{"formula": "Be2Hf", "sg": "P6/mmm", "case": "+0.75% uniaxial strain along [11-20]", "xc": "GW (G0W0 from PBEsol)", "computed VBM–CBM gap [eV]": 0.00}
{"formula": "CoCrLi2O4", "sg": "C2/m, #12", "case": "ε_[001] = +0.5%, uniaxial", "xc": "WC", "computed VBM–CBM gap [eV]": 0.71}
{"formula": "HfNiSi4Ta2", "sg": "Pmm2, #25", "case": "under an applied pressure of 3 GPa", "xc": "HSE06", "computed VBM–CBM gap [eV]": 0.00}
{"formula": "FeHf3Ir2", "sg": "P4/mmm, #123", "case": "biaxially strained by +1.2% in the (001) plane", "xc": "PBEsol", "computed VBM–CBM gap [eV]": 0.00}
{"formula": "AgAuLa", "sg": "I4mm, #107", "case": "same cell size and shape as HfAuAg", "xc": "HSE06", "computed VBM–CBM gap [eV]": 0.00}
{"formula": "S9Sb2Si3", "sg": "P63/m, #176", "case": "biaxially strained by -1% in the (0001) plane", "xc": "DD-PBE0", "computed VBM–CBM gap [eV]": 2.84}
{"formula": "Al3CoTa2", "sg": "R-3m, #166", "xc": "PBEsol", "computed VBM–CBM gap [eV]": 0.00}
{"formula": "Ag2Bi2CuFr3", "sg": "C2/m, #12", "case": "same cell size and shape as Fr3CuAg2Sb2", "xc": "DSH", "computed VBM–CBM gap [eV]": 1.53}
{"formula": "CdLa2Pd2", "sg": "P4/mbm, #127", "xc": "r2SCAN", "computed VBM–CBM gap [eV]": 0.00}
{"formula": "Mn2PdTa3", "sg": "P4/mmm, #123", "xc": "HSE06", "computed VBM–CBM gap [eV]": 0.00}
{"formula": "Ge2S3Sn2Te", "sg": "Cm, #8", "xc": "HSE06", "computed VBM–CBM gap [eV]": 0.45}
{"formula": "Br2Cl4SeTl2", "sg": "I4/mmm, #139", "case": "biaxially strained by +1.5% in the (001) plane", "xc": "HSE06", "computed VBM–CBM gap [eV]": 2.87}